Computed values

Crystal, System, Functional, Remark, Fermi level above the amorphous InGaZnO4 VBM at which charge states +3 and +2 have equal formation energy [eV], Fermi level above the amorphous InGaZnO4 VBM at which charge states +2 and 0 have equal formation energy [eV]
O vacancy with 2 added H near the a-SiO2/a-InGaZnO4 interface (model 2), 1.7 Å into the amorphous SiO2 from interface 1, HISS, one site in one model; a metastable level in HSE06; the passivant doesn't stay bonded at the defect; includes a wider rearrangement of the stack; its depth differs with its charge; the same calculation in HSE06 missed its lab check, 0.81, 2.50